Simulation summary

fragmentation of gaseous BH₂(CF₃) into BH₂ and CF₃⁻ upon electron capture; B2GP-PLYP-D3(BJ)//ωB97X-D3(BJ) (remark: not checked against measurements); Eth (thermochemical, 0 K) 2.65 eV
gas-phase dissociative ionization e⁻ + GeMe2(iPr) → GeMe2⁺ + iPr + 2 e⁻; PBE0-D3(BJ)//ωB97X-D3(BJ) (remark: not checked against measurements); Eth (thermochemical, 0 K) 9.51 eV
gas-phase dissociative ionization e⁻ + GaHEt2 → GaEt2⁺ + H + 2 e⁻; ωB97M-V//ωB97X-D3(BJ) (remark: not checked against measurements); Eth (thermochemical, 0 K) 9.16 eV
ionizing collision of an electron with a free GaH(AsH₃) molecule producing Ga(AsH₃) + H⁺ + 2e; PBE0-D3(BJ)//ωB97X-D3(BJ) (remark: not checked against measurements); Eth (thermochemical, 0 K) 16.32 eV
gas-phase dissociative electron attachment e⁻ + Ru(Me-amd)2(CO)2 → Ru(Me-amd)2(CO)⁻ (rearranged) + CO, Me-amd: N,N'-dimethylacetamidinato; B2GP-PLYP-D3(BJ)//ωB97X-D3(BJ) (remark: not checked against measurements); Eth (thermochemical, 0 K) 1.01 eV
the gas-phase dissociative electron attachment e⁻ + Fe(OH)(Me-amd) → Fe(Me-amd)⁻ + OH, Me-amd: N,N'-dimethylacetamidinato; r2SCAN-D4//ωB97X-D3(BJ) (remark: not checked against measurements); Eth (thermochemical, 0 K) 4.17 eV
gas-phase dissociative ionization e⁻ + Hf(NEt2)4 → Hf(NEt2)3 + NEt2⁺ (rearranged) + 2 e⁻; B2GP-PLYP-D3(BJ)//ωB97X-D3(BJ) (remark: not checked against measurements); Eth (thermochemical, 0 K) 9.27 eV
gas-phase dissociative ionization e⁻ + Rh(NH2)(chd) → Rh(NH2) + chd⁺ + 2 e⁻, chd: 1,3-cyclohexadiene; PBE0-D3(BJ)//ωB97X-D3(BJ) (remark: not checked against measurements); Eth (thermochemical, 0 K) 10.76 eV
gas-phase dissociative electron attachment e⁻ + Co(CO)2(NO)(CNMe) → Co(CO)(NO)(CNMe)⁻ + CO, CNMe: methyl isocyanide; r2SCAN-D4//ωB97X-D3(BJ) (remark: not checked against measurements; the double hybrid and the other functionals disagree); Eth (thermochemical, 0 K) 0.40 eV
gas-phase dissociative ionization e⁻ + AsH2(NMe2) → AsH(NMe2)⁺ + H + 2 e⁻; PBE0-D3(BJ)//ωB97X-D3(BJ) (remark: not checked against measurements); Eth (thermochemical, 0 K) 9.56 eV
gas-phase dissociative ionization e⁻ + CH2=CMeCOOMe → CH3C(CH2)C(O)OCH2 + H⁺ + 2 e⁻, parent molecule: methyl methacrylate; B2GP-PLYP-D3(BJ)//ωB97X-D3(BJ) (remark: this method's mean absolute error is over its lab check's limit; a structure keeps a stray imaginary mode); Eth (thermochemical, 0 K) 17.69 eV
the gas-phase dissociative electron attachment e⁻ + InCl3(NMe3) → InCl3⁻ + NMe3; ωB97M-V//ωB97X-D3(BJ) (remark: not checked against measurements); Eth (thermochemical, 0 K) -0.84 eV
gas-phase dissociative electron attachment e⁻ + GeMeBr2 → GeBr2 + CH3⁻; ωB97M-V//ωB97X-D3(BJ) (remark: not checked against measurements); Eth (thermochemical, 0 K) 1.23 eV
dissociative (e,2e) ionization of gas-phase Mo(CO)₃(NH₃) to CO⁺ and neutral Mo(CO)₂(NH₃); PBE0-D3(BJ)//ωB97X-D3(BJ) (remark: not checked against measurements; a ground state's spin is unsure); Eth (thermochemical, 0 K) 16.74 eV
dissociative (e,2e) ionization of gas-phase Pd(OH)₂ to OH⁺ and neutral Pd(OH); ωB97M-V//ωB97X-D3(BJ) (remark: not checked against measurements); Eth (thermochemical, 0 K) 15.30 eV
the gas-phase ion-pair formation e⁻ + WO(OMe)2 → W(OMe)2⁺ + O⁻ + e⁻; ωB97M-V//ωB97X-D3(BJ) (remark: not checked against measurements); Eth (thermochemical, 0 K) 12.51 eV
the gas-phase dissociative ionization e⁻ + TiMeF → TiF + CH3⁺ + 2 e⁻; ωB97M-V//ωB97X-D3(BJ) (remark: not checked against measurements); Eth (thermochemical, 0 K) 12.49 eV
fragmentation of gaseous Sn(SH)₂ into Sn(SH) and SH⁻ upon electron capture; CCSD(T)//ωB97X-D3(BJ) (remark: not checked against measurements); Eth (thermochemical, 0 K) 0.83 eV
dissociative electron attachment to gas-phase ZnClI yielding ZnI⁻ + Cl; r2SCAN-D4//ωB97X-D3(BJ) (remark: not checked against measurements); Eth (thermochemical, 0 K) 2.08 eV
the gas-phase ion-pair formation e⁻ + MoClBr3 → MoBr3⁺ + Cl⁻ + e⁻; CCSD(T)//ωB97X-D3(BJ) (remark: not checked against measurements; some of this molecule's thresholds have a large triples correction); Eth (thermochemical, 0 K) 8.52 eV
gas-phase ion-pair formation e⁻ + SiH2(iBu) → SiH2⁻ + iBu⁺ (rearranged) + e⁻; PBE0-D3(BJ)//ωB97X-D3(BJ) (remark: not checked against measurements); Eth (thermochemical, 0 K) 7.98 eV
Pb⁺ production in the gas phase through e⁻ + PbF → Pb⁺ + F + 2e⁻; r2SCAN-D4//ωB97X-D3(BJ) (remark: not checked against measurements); Eth (thermochemical, 0 K) 11.29 eV
the gas-phase dissociative ionization e⁻ + CuH(hfac) → Cu(hfac) + H⁺ + 2 e⁻, hfac: hexafluoroacetylacetonato; B2GP-PLYP-D3(BJ)//ωB97X-D3(BJ) (remark: not checked against measurements); Eth (thermochemical, 0 K) 14.62 eV
the gas-phase dissociative electron attachment e⁻ + RhF(CO)2 → Rh(CO)2 + F⁻; B2GP-PLYP-D3(BJ)//ωB97X-D3(BJ) (remark: not checked against measurements); Eth (thermochemical, 0 K) 0.98 eV